DFT results

GaZn2La3 (space group P4/mmm) was studied in AM05 (remark: doubtful: it includes the strain energy of another functional's geometry), where its formation energy from the elements equals -0.35 eV atom⁻¹.
Within mBEEF, WPt2Cu (space group P4/mmm) is found to have a formation energy from the elements of -0.32 eV atom⁻¹.
HgTiSe2 (space group R3m) was studied in PET-MAD-S 1.6 (machine-learned potential), where its formation energy from the elements equals -0.96 eV atom⁻¹.
Within SG4, Ti2Hf2CN3 (space group P3m1) is found to have a formation energy from the elements of -1.51 eV atom⁻¹.
AuMoZr2 (space group P4/mmm) was studied in LDA, where its formation energy from the elements equals -0.40 eV atom⁻¹.
Within MACE-MPA-0 (machine-learned potential), Ti2RhC (space group P63/mmc) is found to have a formation energy from the elements of -0.77 eV atom⁻¹.
InCuGe2O6 (space group R3) was studied in LDA (remark: doubtful: it includes the strain energy of another functional's geometry), where its formation energy from the elements equals -1.60 eV atom⁻¹.
Within HSE06, CdZnRuTi3 (space group I4/mmm) is found to have a formation energy from the elements of -0.29 eV atom⁻¹.
Within RPA@r²SCAN, SnKH (space group Ama2) (remark: doubtful: it includes the strain energy of another functional's geometry) is found to have a formation energy from the elements of -0.21 eV atom⁻¹.
Al2MgB2O7 (space group R32) was studied in r2SCAN, where its formation energy from the elements equals -2.98 eV atom⁻¹.
Within r2SCAN, Cu2MgSiSeTe3 (space group Cm) is found to have a formation energy from the elements of -0.40 eV atom⁻¹.
CuFeI4 (space group I-4) was studied in HSE06 (remark: not the ground state; doubtful: it includes the strain energy of another functional's geometry), where its formation energy from the elements equals -0.51 eV atom⁻¹.
PtRh2LaB (space group P4/mmm) was studied in r²SCAN-L, where its formation energy from the elements equals -0.76 eV atom⁻¹.
Within r2SCAN, ordered Cs0.5K0.5CdCl2Br (space group I4/mmm) is found to have a formation energy from the elements of -1.67 eV atom⁻¹.
Within BLYP, MnAu2 (space group I4/mmm) is found to have a formation energy from the elements of -0.14 eV atom⁻¹.
Within PET-OMat-S (machine-learned potential), InAuMg (space group F-43m) is found to have a formation energy from the elements of -0.42 eV atom⁻¹.
Mo4TaCN4 (space group P3m1) was studied in AM05 (remark: doubtful: it includes the strain energy of another functional's geometry), where its formation energy from the elements equals -0.57 eV atom⁻¹.
Within HSE06, KRb2TeH (space group P4/mmm) is found to have a formation energy from the elements of -0.74 eV atom⁻¹.
Within PBEsol, ordered CoAlSn0.5Si0.5 (space group Imma) is found to have a formation energy from the elements of -0.33 eV atom⁻¹.
Within HSE06, GaAgW (space group P4/nmm) is found to have a formation energy from the elements of 0.09 eV atom⁻¹.
ordered HgS0.25Se0.75 (space group Pm) was studied in r2SCAN, where its formation energy from the elements equals -0.24 eV atom⁻¹.
In2Al2AsBi3 (space group P-4m2) was studied in r2SCAN, where its formation energy from the elements equals -0.11 eV atom⁻¹.
Within LDA, In4As2NP (space group Cm) is found to have a formation energy from the elements of -0.07 eV atom⁻¹.
Within MS2, YLiSeTe (space group R3m) (remark: doubtful: it includes the strain energy of another functional's geometry) is found to have a formation energy from the elements of -1.60 eV atom⁻¹.
Within LDA, LaAuGe (space group P-6m2) (remark: doubtful: it includes the strain energy of another functional's geometry) is found to have a formation energy from the elements of -0.85 eV atom⁻¹.
Within r2SCAN, Al3Au2IrTi2Hf (space group Amm2) is found to have a formation energy from the elements of -0.73 eV atom⁻¹.
Within PBEsol, Hf2Zr4Ni5Ru (space group I4mm) is found to have a formation energy from the elements of -0.42 eV atom⁻¹.
CoBaS2O8 (space group C2/m) was studied in HSE06, where its formation energy from the elements equals -1.94 eV atom⁻¹.
Within r²SCAN-L, PtCaN (space group P4/mmm) is found to have a formation energy from the elements of -0.82 eV atom⁻¹.
Lu2BiSbO6 (space group R3) was studied in MACE-MPA-0 (machine-learned potential), where its formation energy from the elements equals -2.61 eV atom⁻¹.
Within rVV10, W3Te5S (space group Cm) is found to have a formation energy from the elements of -0.11 eV atom⁻¹.
Within SevenNet-l3i5 (machine-learned potential), ZnCuGe (space group F-43m) is found to have a formation energy from the elements of 0.02 eV atom⁻¹.